DFT results

Crystal & Symmetry & System & Theory & Remark & Result \\
\hline
bare Ni(111) following hydrogen adsorption, 14.4 × 10¹⁴ cm⁻² H added & - & removal of one surface atom as Ni(g), 0.62 nm² slab cell & r2SCAN+rVV10 & not checked against measurements; an upper bound & energy required for removal at the least strongly held site found, any ligands being taken from the surface 5.98 eV \\
gas-phase dissociative ionization e⁻ + CH2tBu → CH3C(CH)(CH3)2 + H⁺ + 2 e⁻ & - & parent molecule: neopentyl radical & B2GP-PLYP-D3(BJ)//ωB97X-D3(BJ) & not checked against measurements; a ground state's spin is unsure & 0 K thermochemical limit for the reaction 18.14 eV \\
GaN(0001) with H background coverage around the reaction site & - & reaction C2H5* + H* → C2H6(g) (recombinative desorption) at two neighbouring top atoms (Ga-C2H5 and Ga-H), θ_H = 0.75 ML, cell area 1.05 nm² & r2SCAN+rVV10 & - & zero-point energy correction to the activation energy -0.08 eV; ZPE correction to the reaction energy, with separated products as the final state 0.03 eV \\
alpha-Al2O3 & R-3c & Si on Al's site next to a vacancy of O, charge -2, spin 1/2, about C1 symmetry, nucleus: Si with 1 O at 1.90 Å, part of the defect and with the most spin & DFT-HSE06 & the isotropic part lacks core polarization & isotropic HFCC of ²⁹Si -763 MHz; ²⁹Si anisotropic HFCC A$_{aniso}$ (A∥ = A$_{iso}$ + 2A_aniso) -73.8 MHz \\
gas-phase reaction GeF4(OMe2) → GeF4 + Me2O & - & - & a collision-limit estimate on r2SCAN-D4//PBE0-D3(BJ) & not checked against measurements & common logarithm of an upper bound on the high-pressure-limit rate constant in s⁻¹ at 200 °C 12.4 \\
Si$_{0.5}$Ge$_{0.5}$(100)-(2×1) with the dangling bond of every dimer atom saturated by one H & - & surface Si atom (bonded to H, Si and Ge, and to Si of the adsorbate; 0.1 Å above the adsorbate-free surface's top heavy atom) beside reacted SiCl2 (inserted into a surface Ge-Si bond), coverage 0.82 × 10¹⁴ cm⁻² & r2SCAN ΔSCF on r2SCAN+rVV10 geometries & its lab check passed, but had no case like this; one random arrangement of the alloy; other products may be lower & binding energy E$_b$ of the silicon 2p3/2 level with respect to the vacuum level of the surface without adsorbates (calibrated to one measured line) 104.14 eV; Si 2p3/2 core-level shift with respect to the substrate line 0.19 eV; initial-state contribution to the Si 2p3/2 core-level shift relative to the substrate peak -0.16 eV; final-state (screening) contribution to the Si 2p3/2 binding energy shift from the substrate line 0.35 eV \\
Co–Xe pair (neutral atoms, isolated) & - & lowest state found, impact parameter b = 0, vs. E$_{cm}$ & scalar-relativistic MP2 & not checked against measurements; far from CCSD(T), as second order isn't enough & classical turning point at 10 eV 1.599 angstrom \\
OH-terminated amorphous SiO$_2$ (4.1 OH nm⁻²) & - & reaction O-H* + MoO2Cl2 → O-MoO2Cl* + HCl at a full inhibitor layer of butyltrihydroxysilane (bound by Si(nBu)(OH)3 + H* → SiC4H11O2* + H2O; 2.8 per nm²), less one molecule per cell,, in-plane cell area 1.45 nm² & r2SCAN+rVV10 & one patch of a glass that a learned potential made; the slab has a lower form & reacting H-Cl distance at the transition state 1.49 angstrom; reacting Mo-O distance at the transition state 2.08 angstrom; reacting O-H distance at the transition state 1.28 angstrom; reacting Mo-Cl distance at the transition state 2.72 angstrom \\